Calculated properties

DFT-PBE gives InGa<sub>3</sub>N<sub>2</sub>As<sub>2</sub> in Pm, no. 6 a mean shortest distance from In to any other atom of 2.258 Å and a mean shortest distance from Ga to any other atom of 1.987 Å. DFT-PBE gives In3GaN2As2 in Pm a mean shortest distance from In to any other atom of 2.225 Å and a mean shortest distance from Ga to any other atom of 2.008 Å.